Crystal; System; Theory; Remark; ¹⁷O NMR quadrupolar coupling parameter C_Q [MHz]
amorphous indium zinc oxide with an atomic In:Zn ratio of 1:2; "O atom (bonded to 1 In and 3 Zn; 3.23 Å from the defect) at interstitial H (charge +1; as a hydroxyl; nearest metals Zn at 2.3 Å, Zn at 2.5 Å, In at 2.7 Å, In at 2.7 Å and In at 2.7 Å)"; HSE06 on r²SCAN geometries; "such values missed their lab check; a learned potential made the glass"; 1.81